With r²SCAN+rVV10, we obtain for Cu2HgGeTe2Se2 (#5) a minimum copper–selenium bond distance d_min of 2.39 Å, a minimum germanium–selenium bond distance d_min of 2.42 Å, a minimum copper–tellurium bond distance d_min of 2.56 Å and a minimum mercury–selenium bond distance d_min of 2.71 Å.